Simulation summary

Task: estimate the HSE06 on r2SCAN geometries result for an In atom (bonded to 5 O; 3.52 Å from the defect) at an O vacancy holding one H (charge +1; as H on metal; the missing O was bonded to 2 In and 1 Ga; nearest metals Ga at 1.9 Å, In at 2.1 Å, In at 2.5 Å, Ga at 3.5 Å and In at 3.5 Å) in a-InGaZnO4 obtained at a quenching rate of 270 K ps⁻¹ (remark: such values missed their lab check, which had only other elements; a learned potential made the glass; the sign means little, as η is near 1).
Answer: quadrupole coupling C_Q of ¹¹⁵In 189 MHz